We ran PET-MAD-S 1.6 (machine-learned potential) on Pb3Y (Pm-3m) (remark: without LO-TO splitting) and found that its top optical phonon is 114 cm⁻¹. We ran DFT-PBEsol on CrN (I4/mmm) (uniaxially strained by +2% along [001]) (remark: doubtful) and found that its density of states within about 0.4 eV of the Fermi level is 0.644 states/eV per atom.